First-principles data

Task: estimate the DFT (PBEsol) result for ordered Sn0.5Ge0.5Te (R3m, no. 160) (superlattice with 4/4 periodicity).
Answer: mean atomic volume 28.6 Å³/atom

Task: estimate the DFT (PBE) result for NiAgCu2Al2 (P4mm, no. 99) (superlattice with 2/2 periodicity).
Answer: mean atomic volume 13.5 Å³/atom